DFT results

formula & space group & case & method & remark & result & measured \\
\hline
MoO2 & C2/m & - & HSE & - & highest spin magnetic moment among all atomic sites 1.998 Bohr magnetons & - \\
Cs1 Fe1 Mn1 O6 & P-31c & - & MS0 & not the ground state & highest spin magnetic moment among all atomic sites 2.171 Bohr magnetons & - \\
O7 Si2 V1 Zr1 & C2 & spins ferromagnetic & optB88-vdW & - & highest spin magnetic moment among all atomic sites 2.649 Bohr magnetons & - \\
Cu1 O3 Ti1 & P-1 & - & mTASK & - & highest spin magnetic moment among all atomic sites 0.663 Bohr magnetons & - \\
F6 Re1 Sr1 & R-3 & - & LDA & - & highest spin magnetic moment among all atomic sites 2.439 Bohr magnetons & - \\
Cl1 N1 U1 & P4/nmm & - & HSE & - & highest spin magnetic moment among all atomic sites 1.576 Bohr magnetons & - \\
Cr1 Na2 Sc1 Se4 & P2/m & spins up-up-down & r²SCAN & - & highest spin magnetic moment among all atomic sites 3.136 Bohr magnetons; energy relative to the ferromagnetically initialized state 11.88 meV per Cr atom & - \\
Eu2 Se1 Sn1 Te2 & Imm2 & - & SCAN+rVV10 & - & highest spin magnetic moment among all atomic sites 6.649 Bohr magnetons & - \\
Na3NiO2 & P42/mnm & spins alternating (001) planes & GGA-PBEsol & - & highest spin magnetic moment among all atomic sites 0.750 Bohr magnetons; total energy relative to the FM-initialised calculation 10.38 meV per Ni atom & - \\
Ba1 Fe4 O7 Yb1 & I-4 & - & r²SCAN & 4f moments left out & highest spin magnetic moment among all atomic sites 3.834 Bohr magnetons & - \\
OsSe2Br12 & C2/m & - & r²SCAN+rVV10 & - & highest spin magnetic moment among all atomic sites 1.337 Bohr magnetons & - \\
As1 Se1 U1 & P4/nmm & - & MN12-SX & - & highest spin magnetic moment among all atomic sites 2.622 Bohr magnetons & ordered moment 1.5 μB (ZrSiS type, for U) \\
CsErS2 & P63/mmc & - & HISS & not the ground state & highest spin magnetic moment among all atomic sites 2.830 Bohr magnetons & - \\
O4 Te3 U4 & I4/mmm & +3% uniaxial strain along [001] & r²SCAN & - & highest spin magnetic moment among all atomic sites 2.548 Bohr magnetons & - \\
Mn1 S6 V2 & C2/m & - & HSE06+D3(BJ) & doubtful & highest spin magnetic moment among all atomic sites 2.765 Bohr magnetons & - \\
Au6 Ce1 Si2 & P4/mmm & - & PBEsol+SOC & - & highest spin magnetic moment among all atomic sites 0.551 Bohr magnetons; highest atom-resolved orbital moment m_L in absolute value 0.512 Bohr magnetons & - \\
Ca3FeRuS8 & R3m & - & HSE & - & highest spin magnetic moment among all atomic sites 3.415 Bohr magnetons & - \\
C2 Cu1 K2 O6 & Fdd2 & at 9 GPa & HSE & - & highest spin magnetic moment among all atomic sites 0.744 Bohr magnetons & - \\
Cu1 F4 Ge1 & C2/c & at 3 GPa & AM05 & - & highest spin magnetic moment among all atomic sites 0.644 Bohr magnetons & - \\
Ba2 Cr1 O6 U1 & P4/mmm & P4/mmm order with 33% unlike pairs & M06-SX & - & highest spin magnetic moment among all atomic sites 2.916 Bohr magnetons & - \\
Br2 Ca3 Fe2 O5 & I4/mmm & -4.5% biaxial strain in the (001) plane, other dimensions held & HSE06+D3(BJ) & doubtful: the k-mesh, or the interpolation on it, may be too coarse & highest spin magnetic moment among all atomic sites 4.130 Bohr magnetons & - \\
Cs2NaMnH6 & P-3m1 & spins 120° spiral & CAM-B3LYP & - & highest spin magnetic moment among all atomic sites 2.098 Bohr magnetons; relative total energy (ferromagnetic start = 0) -0.029 meV per Mn atom & - \\
RbCrS2O8 & P-3 & on the lattice of KCrS2O8 & DD-r²SCANH & - & highest spin magnetic moment among all atomic sites 2.880 Bohr magnetons & - \\
Hf2FeN & R-3m & - & HSE & - & highest spin magnetic moment among all atomic sites 2.470 Bohr magnetons & - \\